Simulation summary

orthorhombic rubidium lithium fluoride (RbLi2F3) in Immm / BLYP / enthalpy of formation -2.99 eV per atom
rhombohedral BS / DFT-LDA / enthalpy of formation -0.52 eV per atom
tetragonal Y2NiZn intermetallic in P4/mmm / MACE-MPA-0 (machine-learned potential) / enthalpy of formation -0.37 eV per atom
rhombohedral Al2W5 intermetallic in R-3m / RPA@r2SCAN / enthalpy of formation 0.12 eV per atom
rhombohedral gallium sulfide (GaS) in R-3m / RPA@r2SCAN / enthalpy of formation -0.87 eV per atom; vs observed: GaS (P63/mmc): formation enthalpy = -209.3 kJ/mol (298 K)
cubic ZrPd2Ga intermetallic in Fm-3m / DFT-LDA / enthalpy of formation -0.77 eV per atom
orthorhombic NbMo2 intermetallic in Cmcm / OFR2 / enthalpy of formation -0.11 eV per atom
trigonal Pb2GeSn in P3m1 / PET-OMAD-S (machine-learned potential) / enthalpy of formation 0.22 eV per atom
monoclinic Nb3SeTe8 in C2/m / HSE06+D3(BJ) / enthalpy of formation -0.29 eV per atom
BaO2 in I41/amd / MACE-MPA-0 (machine-learned potential) / enthalpy of formation -1.24 eV per atom; vs observed: BaO2 (I4/mmm): formation enthalpy = -629.7 kJ/mol (298 K)
In4SnO8 in C2/m / MS-PBEl (remark: doubtful: it includes the strain energy of another functional's geometry) / enthalpy of formation -1.46 eV per atom
orthorhombic scandium lutetium tantalum oxide (ScLu2TaO7) in Cmcm / r²SCAN / enthalpy of formation -3.58 eV per atom
monoclinic Ba2Ag5LaSe5S in Cm / SevenNet-0 (machine-learned potential) / enthalpy of formation -1.06 eV per atom
BaCuGaGe2 in I-4m2 / r²SCAN / enthalpy of formation -0.38 eV per atom
trigonal lithium aluminum gallium oxide (Li3AlGa2O6) in P-31m / MACE-MPA-0 (machine-learned potential) / enthalpy of formation -2.27 eV per atom
tetragonal lithium manganese tin selenide (Li2MnSnSe4) in I-4 / BLYP (remark: doubtful: it includes the strain energy of another functional's geometry) / enthalpy of formation -0.83 eV per atom